Compound	Case	Method	Remark	Result
amorphous In-Ga oxide (In:Ga = 1:1)	Ga atom (bonded to 5 O; 3.76 Å from the defect) at interstitial H (charge +1; as a hydroxyl; nearest metals Ga at 2.4 Å, In at 2.6 Å, In at 2.6 Å, In at 2.9 Å and In at 3.2 Å)	HSE06 on r²SCAN geometries	such values missed their lab check; a learned potential made the glass	⁷¹Ga quadrupolar coupling constant C_Q 13.7 MHz
Mo(NMe2)4 adsorbed on amorphous SiO2 with 4.1 F per nm²	coverage 0.69 per nm², reacted: 1 of its N on 1 Si, its Mo on 2 O, inserted into a surface bond, and in the surface 1 Si-O bond opened	rev-vdW-DF2//r²SCAN+rVV10	not checked against measurements; one small patch, and a learned potential made the glass; the surface is metastable, as it has a lower form; other products may be lower	reactive adsorption energy relative to the gas-phase molecule (negative = exothermic) -0.72 eV
the gas-phase reaction [Mg(NEtMe)2]2 → 2 Mg(NEtMe)2	-	a collision-limit estimate on ωB97M(2)//PBE0-D3(BJ)	not checked against measurements	log₁₀ of the upper-bound high-pressure-limit rate coefficient in s⁻¹ at 200 °C -7.4; log₁₀ of the upper-bound high-pressure-limit rate coefficient in s⁻¹ at 300 °C -2.6; log₁₀ of the upper-bound high-pressure-limit rate coefficient in s⁻¹ at 400 °C 0.8
clean molybdenum (110) surface	reaction MoO2Cl2 → MoOCl2* + O* at a full inhibitor layer of trichloro(propyl)silane (bound by Si(nPr)Cl3 → SiC3H7* + 3 Cl*; 2.0 per nm²), simulation cell cross-section 1.54 nm²	rev-vdW-DF2//r²SCAN+rVV10	not checked against measurements; its electronic state is in doubt; the inhibitors move aside, over an unknown barrier	transition-state energy relative to the separated reactants -1.16 eV; ΔE‡ shift of the TS level by the inhibitor (inhibited − uninhibited, best site on each) 3.48 eV